Crystal; Symmetry; Case; Functional; NQCC of ¹¹⁵In [MHz]; net unpaired spin inside the atomic Voronoi polyhedron [electrons]
InGaZnO4 (IGZO); P2/m; vacancy–tungsten complex (VIn–WIn), Ga and Zn ordered in rows, charge +1, spin 1/2, on the In site with 6 O at a mean 2.19 Å and the In site with 6 O at a mean 2.19 Å, about C1 symmetry, nucleus: In with 6 O at 2.09 to 2.28 Å, 2.23 Å from the atom with the most spin; r2SCAN on HSE06 geometries; 146; -0.006